First-principles data

tetragonal ZnSnP₂(101)/tetragonal AgInS₂(101), lattice match 2
functional: r2SCAN+rVV10 with dielectric-dependent hybrid r2SCAN band edges
remark: this method missed its lab check
valence-band offset (ZnSnP₂ minus AgInS₂): 0.71 eV
conduction-band offset (ZnSnP₂ minus AgInS₂): 0.74 eV

hexagonal BeO(112̄0)/cubic RuSi(110)
functional: r2SCAN+rVV10 with HSE06 band edges
valence-band offset (BeO minus RuSi): -4.92 eV
conduction-band offset (BeO minus RuSi): 3.98 eV

rhombohedral Al₂O₃(011̄2)/cubic BAs(110)
functional: r2SCAN+rVV10 with HSE06 band edges
valence-band offset (Al₂O₃ minus BAs): -4.54 eV
conduction-band offset (Al₂O₃ minus BAs): 1.90 eV

rhombohedral MgB₉N(0001)/cubic InSb(111)A
functional: r2SCAN+rVV10 with HSE06 band edges
valence-band offset (MgB₉N minus InSb): -0.66 eV
conduction-band offset (MgB₉N minus InSb): 1.61 eV

cubic VFeSb(110)/rhombohedral BaTiO₃(112̄0)
functional: r2SCAN+rVV10 with HSE06 band edges
valence-band offset (VFeSb minus BaTiO₃): 3.01 eV
conduction-band offset (VFeSb minus BaTiO₃): 0.78 eV

tetragonal NiF₂(110)/rhombohedral MgAl₂Se₄(0001)
functional: r2SCAN+rVV10 with HSE06 band edges
valence-band offset (NiF₂ minus MgAl₂Se₄): -3.58 eV
conduction-band offset (NiF₂ minus MgAl₂Se₄): 0.45 eV

I4/mmm Bi2O2Se(103) on Fm-3m ThO2(110)
functional: r2SCAN+rVV10 with HSE06 band edges
valence-band offset (Bi₂O₂Se minus ThO₂): 1.57 eV

trigonal SnSe₂(0001)/cubic GaN(111)A
functional: r2SCAN+rVV10 with HSE06 band edges
valence-band offset (SnSe₂ minus GaN): 1.78 eV
conduction-band offset (SnSe₂ minus GaN): 0.04 eV

chalcopyrite MgGeAs₂(110)/tetragonal AlGaAs₂(100) [zincblende (110)]
functional: HSE06
remark: not checked against measurements
valence-band offset (MgGeAs₂ minus AlGaAs₂): -0.05 eV
conduction-band offset (MgGeAs₂ minus AlGaAs₂): -0.29 eV

cubic InAs(110)/cubic CdSe(110), lattice match 2
functional: r2SCAN+rVV10 with HSE06 band edges
remark: this method missed its lab check
valence-band offset (InAs minus CdSe): 0.89 eV
conduction-band offset (InAs minus CdSe): -0.21 eV

low-BaSi₂O₅(100)/cubic BP(110)
functional: r2SCAN+rVV10 with HSE06 band edges
valence-band offset (BaSi₂O₅ minus BP): -0.67 eV
conduction-band offset (BaSi₂O₅ minus BP): 4.06 eV

hexagonal AlN(101̄0)/tetragonal BaAu₂O₄(100)
functional: r2SCAN+rVV10 with HSE06 band edges
valence-band offset (AlN minus BaAu₂O₄): -0.25 eV
conduction-band offset (AlN minus BaAu₂O₄): 2.39 eV

I-42d CuInS2(110) on Pnnm InS(100)
functional: r2SCAN+rVV10 with HSE06 band edges
valence-band offset (CuInS₂ minus InS): 1.24 eV
conduction-band offset (CuInS₂ minus InS): 0.54 eV

tetragonal CuAlS₂(110)/rhombohedral KDyS₂(101̄1)
functional: r2SCAN+rVV10 with HSE06 band edges
remark: 4f levels left out
valence-band offset (CuAlS₂ minus KDyS₂): 0.61 eV
conduction-band offset (CuAlS₂ minus KDyS₂): 0.58 eV

cubic GaP(110)/cubic GaAs(110)
functional: r2SCAN+rVV10 with dielectric-dependent hybrid r2SCAN band edges
valence-band offset (GaP minus GaAs): -0.57 eV

P21/c As2Se3(010) on P-62m SrAs(10-10)
functional: r2SCAN+rVV10 with HSE06 band edges
valence-band offset (As₂Se₃ minus SrAs): -0.53 eV
conduction-band offset (As₂Se₃ minus SrAs): 0.86 eV